{"formula": "Mo2C", "sg": "Pbcn, #60", "case": "(001) cleavage, ζ-Fe2N type, a < c < b, cut through an atomic plane with its atoms shared between the two faces, both faces C-terminated", "xc": "r2SCAN", "longitudinal modulus along the plane normal [GPa]": 512}
{"formula": "NiSi", "sg": "Pnma, #62", "case": "(110) cleavage, MnP type, b < a < c, corrugated cleavage with the two halves interlocking by 0.40 Å, Si-terminated on both sides", "xc": "r2SCAN", "longitudinal modulus along the plane normal [GPa]": 336}